* monoclinic CrTiO5 (space group Cc, no. 9): r²SCAN bulk modulus 44 GPa
* tetragonal HfTe (space group I41md, no. 109): r²SCAN+rVV10 bulk modulus 114 GPa